Calculated properties

TaSi2 (P6_222), B_i diffusion, rate-limiting transition state for 3D diffusion, B with 1 Si and 1 Ta neighbors by r²SCAN => shortest B-Si interatomic distance 1.81 Å, shortest B-Ta interatomic distance 1.99 Å, distance between the B atom and the closest Si site of the perfect lattice 1.17 Å, boron hopping distance 3.24 Å